DFT results

According to transition-state theory on rev-vdW-DF2//r2SCAN+rVV10 (no better than guessing on published processes), the initial uptake of bis(ethylcyclopentadienyl)ruthenium after the inhibitor butanal (100 Pa; a full layer wherever it stays) on pristine Ru(0001) against a methylated amorphous SiO<sub>2</sub> model of SiOCH bearing 2.8 Si-CH<sub>3</sub> and 1.4 OH groups per nm² (precursor gas at 10 Pa) (remark: this method missed its lab check on sticking probabilities; first steps on ideal surfaces, not a film's selectivity; one patch of a glass that a learned potential made; the limits are for a further step that takes 1 s or no time; the slab may have a lower form; this approach missed its lab check on selectivity; uptake on Ru(0001) is rough; uptake on SiOCH may be too high) has a lower bound on log10(r<sub>uptake</sub> on Ru(0001) / r<sub>uptake</sub> on SiOCH) at 150 °C of 4.8 and an upper limit of the common logarithm of the uptake rate on Ru(0001) divided by that on SiOCH, 150 °C of 7.8.